First-principles data

| formula | space group | case | functional | remark | surface formation energy [J m⁻²] |
|---|---|---|---|---|---|
| NbTaMgBa3O9(11-20) slab | P3m1, no. 156 | - | r2SCAN meta-GGA | - | 1.23 |
| LiBaN | P42/mmc | (101) surface | r2SCAN meta-GGA | - | 0.57 |
| Bi4Cu3Nd3(111) slab | I-43d, no. 220 | - | r2SCAN meta-GGA | - | 1.01 |
| orthorhombic distrontium silicide(001) slab | Pnma, no. 62 | - | r2SCAN meta-GGA | - | 0.58 |
| Cs2N3Cl(100) slab | P4/mbm, no. 127 | - | r²SCAN+rVV10 | - | 0.26 |
| Mg4Te3Se | Pmn21 | (120) surface | r2SCAN meta-GGA | - | 0.38 |
| Al2Ag9Sr(110) slab | I41/amd, no. 141 | - | r2SCAN meta-GGA | - | 0.90 |
| ZnAl2Se2S2 | Imma | (101) surface | r2SCAN meta-GGA | - | 0.52 |
| Zr5Sn3Si | P63/mcm | (0001) surface | r2SCAN meta-GGA | - | 1.71 |
| Cd2Sn2As3N | C2 | (10-1) surface | r2SCAN meta-GGA | - | 0.64 |
| Hf2Zn3 | Cmcm | (150) surface | r2SCAN meta-GGA | - | 1.77 |
| Al4GaFe5(111) slab | P4/mmm, no. 123 | - | r2SCAN meta-GGA | - | 1.90 |
| cobalt(III) fluoride (CoF3) | R-3c, no. 167 | (01-12)-oriented surface | r2SCAN meta-GGA | may be polar | 0.74 |
| SrLa2O4 | Fd-3m | (311) surface | r2SCAN meta-GGA | perhaps lowered by a distortion | 0.91 |
| CaLi2SiS4(100) slab | I-42m, no. 121 | - | r2SCAN meta-GGA | - | 0.42 |
| Ni2GdB2(103) slab | I4/mmm, no. 139 | - | r2SCAN meta-GGA | - | 1.59 |
| NiTiSb(331) slab | F-43m, no. 216 | - | r2SCAN meta-GGA | - | 1.23 |
| RhTi5Sb2(110) slab | I4/mcm, no. 140 | - | r2SCAN meta-GGA | - | 1.27 |
| BeZnGe2N4(102) slab | I-42m, no. 121 | - | r2SCAN meta-GGA | - | 2.04 |
| C12TeF10 | P21 | (010) surface | r²SCAN+D4 | - | 0.12 |
| MgGa2GeN4 | I-42m | (112) surface | r2SCAN meta-GGA | may be polar | 2.61 |
| Y2Hf2N3 | C2/m | (201) surface | r2SCAN meta-GGA | - | 1.73 |
| lithium zinc thiophosphate (LiZnPS4) | I-4, no. 82 | (101)-oriented surface | r2SCAN meta-GGA | - | 0.33 |
| AuMn3N(111) slab | Pm-3m, no. 221 | - | r2SCAN meta-GGA | - | 1.86 |